DFT results

crystal & system & method & remark & result \\
\hline
decomposition of surface-bound WO$_{2}$Cl$_{2}$ to surface-bound WOCl$_{2}$ and oxygen adatom on W(110) & - & harmonic transition-state theory on RPBE//rev-vdW-DF2 & a pose with a barely broken bond is lower; the saddle has no imaginary mode on a rigid slab; it probably has a faster way to split; further bonds break past the saddle & log10 of the forward rate constant in s⁻¹ (200 °C) 11.7; log10 of the forward rate constant in s⁻¹ (300 °C) 11.9; log10 of the forward rate constant in s⁻¹ (400 °C) 12.1 \\
the reaction CF3C(O)CCO* → CC(CF3)O* + CO* on Ir(211) & - & harmonic transition-state theory on optB88-vdW//rev-vdW-DF2 & the same calculation in rev-vdW-DF2 missed its lab check on barriers & log10 of the forward rate constant in s⁻¹ (200 °C) 7.4; log10 of the forward rate constant in s⁻¹ (300 °C) 8.6; log10 of the forward rate constant in s⁻¹ (400 °C) 9.4; log10 of the backward rate constant in s⁻¹ (300 °C, per site at unit coverages) -3.7 \\
the reaction Al(N(CH3)2)2(acac)* → Al(N(CH3)2)2* + acac* on Al/Co-terminated CoAl(110) & acac: acetylacetonate & harmonic transition-state theory on optB88-vdW//rev-vdW-DF2 & the same calculation in rev-vdW-DF2 missed its lab check on barriers & log10 of the forward rate constant in s⁻¹ (200 °C) 5.2; log10 of the forward rate constant in s⁻¹ (300 °C) 6.8; log10 of the forward rate constant in s⁻¹ (400 °C) 7.9; log10 of the backward rate constant in s⁻¹ (300 °C, per site at unit coverages) 10.1; log10 of the reaction probability per collision from the gas (300 °C) 0.0 \\
decomposition of surface-bound N(CH$_{3}$)$_{3}$ to surface-bound CH$_{3}$N(CH$_{2}$)CH$_{3}$ and hydrogen adatom on Cu(111) & - & harmonic transition-state theory on optB88-vdW//rev-vdW-DF2 & the same calculation in rev-vdW-DF2 missed its lab check on barriers & log10 of the forward rate constant in s⁻¹ (200 °C) 2.5; log10 of the forward rate constant in s⁻¹ (300 °C) 4.4; log10 of the forward rate constant in s⁻¹ (400 °C) 5.8; log10 of the backward rate constant in s⁻¹ (300 °C, per site at unit coverages) 9.6; log10 of the reaction probability per collision from the gas (300 °C) -4.7 \\
reaction Ru(cymene)(chd)* → Ru(cyclo[CH2CHCHCHCHCH])(cymene)* + H* on Ru(10-11) & chd: 1,3-cyclohexadiene, cymene: p-cymene & harmonic transition-state theory on rev-vdW-DF2 & this method missed its lab check on barriers; a lower path, on which other bonds change too, may exist & log10 of the forward rate constant in s⁻¹ (200 °C) 6.5; log10 of the forward rate constant in s⁻¹ (300 °C) 7.7; log10 of the forward rate constant in s⁻¹ (400 °C) 8.5; log10 of the backward rate constant in s⁻¹ (300 °C, per site at unit coverages) -24.3; log10 of the reaction probability per collision from the gas (300 °C) 0.0 \\
decomposition of surface-bound SiH$_{4}$ to surface-bound SiH$_{3}$ and hydrogen adatom on Mo(110) & - & harmonic transition-state theory on rev-vdW-DF2 & this method missed its lab check on barriers; it probably has a faster way to split; no saddle was found on the path & log10 of the forward rate constant in s⁻¹ (200 °C) 13.0; log10 of the forward rate constant in s⁻¹ (300 °C) 13.1; log10 of the forward rate constant in s⁻¹ (400 °C) 13.1; log10 of the backward rate constant in s⁻¹ (300 °C, per site at unit coverages) 9.5; log10 of the reaction probability per collision from the gas (300 °C) 0.0 \\
cyclo[C(CHCH$_{3}$)CHCHCHCH]_ads → cyclo[C(CCH$_{3}$)CHCHCHCH]_ads + H_ads at the Al/Ni-terminated NiAl(110) surface & - & harmonic transition-state theory on rev-vdW-DF2 & this method missed its lab check on barriers & log10 of the forward rate constant in s⁻¹ (200 °C) 3.0; log10 of the forward rate constant in s⁻¹ (300 °C) 4.8; log10 of the forward rate constant in s⁻¹ (400 °C) 6.1; log10 of the backward rate constant in s⁻¹ (300 °C, per site at unit coverages) 8.2; log10 of the reaction probability per collision from the gas (300 °C) -2.3 \\
step c-[C(CH$_{2}$)CHCHCHCH](ad) → c-[C(CH$_{2}$)CCHCHCH](ad) + H(ad) on the Si-terminated (011) facet of PtSi (b < a < c) & - & harmonic transition-state theory on RPBE//rev-vdW-DF2 & only an estimate, as no saddle converged & log10 of the forward rate constant in s⁻¹ (200 °C) 1.0; log10 of the forward rate constant in s⁻¹ (300 °C) 3.2; log10 of the forward rate constant in s⁻¹ (400 °C) 4.8; log10 of the backward rate constant in s⁻¹ (300 °C, per site at unit coverages) 4.6; log10 of the reaction probability per collision from the gas (300 °C) -1.4 \\
dissociation of SiIOC(CH$_{3}$)(CHC(CH$_{3}$)(O))* into SiOC(CH$_{3}$)(CHC(CH$_{3}$)(O))* and I* on Si-terminated RhSi(011) (MnP structure, b < a < c setting) & - & harmonic transition-state theory on r2SCAN+rVV10//rev-vdW-DF2 & the same calculation in rev-vdW-DF2 missed its lab check on barriers & log10 of the forward rate constant in s⁻¹ (200 °C) 2.8; log10 of the forward rate constant in s⁻¹ (300 °C) 4.5; log10 of the forward rate constant in s⁻¹ (400 °C) 5.7; log10 of the backward rate constant in s⁻¹ (300 °C, per site at unit coverages) 9.0 \\
Mo(HF)NF$_{3}$* → MoNF$_{3}$* + HF* on the Mo/N-terminated β-Mo$_{2}$N(001) surface & - & harmonic transition-state theory on rev-vdW-DF2 & this method missed its lab check on barriers & log10 of the forward rate constant in s⁻¹ (200 °C) 10.4; log10 of the forward rate constant in s⁻¹ (300 °C) 10.8; log10 of the forward rate constant in s⁻¹ (400 °C) 11.2 \\
the reaction Al(CH2CHCH2)Cl2* → AlCl2* + CH2CHCH2* on Al/Rh-terminated RhAl(110) & - & harmonic transition-state theory on optB88-vdW//rev-vdW-DF2 & the same calculation in rev-vdW-DF2 missed its lab check on barriers & log10 of the forward rate constant in s⁻¹ (200 °C) 9.5; log10 of the forward rate constant in s⁻¹ (300 °C) 10.1; log10 of the forward rate constant in s⁻¹ (400 °C) 10.5; log10 of the backward rate constant in s⁻¹ (300 °C, per site at unit coverages) 6.8; log10 of the reaction probability per collision from the gas (300 °C) 0.0 \\
reaction Co(iPr-amd)2* + H* → Co(iPr-amd)* + HiPr-amd* on Co/Si-terminated CoSi(100) & HiPr-amd: N,N'-diisopropylacetamidine, iPr-amd: N,N'-diisopropylacetamidinate & harmonic transition-state theory on rev-vdW-DF2 & this method missed its lab check on barriers; close to its periodic image, so may depend on the cell's size; the barrier may be far too high, as the path may not begin at the reactant's lowest pose & log10 of the forward rate constant in s⁻¹ (200 °C, per site at unit coverages) 1.0; log10 of the forward rate constant in s⁻¹ (300 °C, per site at unit coverages) 3.1; log10 of the forward rate constant in s⁻¹ (400 °C, per site at unit coverages) 4.6; log10 of the backward rate constant in s⁻¹ (300 °C, per site at unit coverages) -1.0 \\
reaction cyclo[CCHCHCHCHCH]* → CHCHCHCHCHC* on Al-terminated γ-TiAl(110) & - & harmonic transition-state theory on optB88-vdW//rev-vdW-DF2 & the same calculation in rev-vdW-DF2 missed its lab check on barriers & log10 of the forward rate constant in s⁻¹ (200 °C) 5.4; log10 of the forward rate constant in s⁻¹ (300 °C) 6.5; log10 of the forward rate constant in s⁻¹ (400 °C) 7.2; log10 of the backward rate constant in s⁻¹ (300 °C) 3.5 \\
the reaction CH2C(C)C(CH2)CH2* → CH2CCH2* + CH2CC* on Al-terminated RuAl(100) & - & harmonic transition-state theory on rev-vdW-DF2 & this method missed its lab check on barriers & log10 of the forward rate constant in s⁻¹ (200 °C) -0.3; log10 of the forward rate constant in s⁻¹ (300 °C) 2.1; log10 of the forward rate constant in s⁻¹ (400 °C) 3.9; log10 of the backward rate constant in s⁻¹ (300 °C, per site at unit coverages) 5.0 \\
dissociation of adsorbed SiI$_{2}$CH$_{3}$ into adsorbed CH$_{3}$ and SiI$_{2}$ on Si-terminated C49 TiSi$_{2}$(021) (lattice parameters a < c < b) & - & harmonic transition-state theory on optB88-vdW//rev-vdW-DF2 & the same calculation in rev-vdW-DF2 missed its lab check on barriers; further bonds break past the saddle & log10 of the forward rate constant in s⁻¹ (200 °C) -4.4; log10 of the forward rate constant in s⁻¹ (300 °C) -1.4; log10 of the forward rate constant in s⁻¹ (400 °C) 0.7 \\
the reaction SiH2I* → SiHI* + H* on Si-terminated Mo5Si3(110) & - & harmonic transition-state theory on r2SCAN+rVV10//rev-vdW-DF2 & the same calculation in rev-vdW-DF2 missed its lab check on barriers & log10 of the forward rate constant in s⁻¹ (200 °C) 5.6; log10 of the forward rate constant in s⁻¹ (300 °C) 7.0; log10 of the forward rate constant in s⁻¹ (400 °C) 8.0; log10 of the backward rate constant in s⁻¹ (300 °C, per site at unit coverages) 5.7 \\